[WC] Mg3AlBS6 (space group Pmn21) (remark: doubtful: it includes the strain energy of another functional's geometry): energy of mixing from Mg3B2S6 and Mg3Al2S6 in the Pnnm structure = 5.722 meV/atom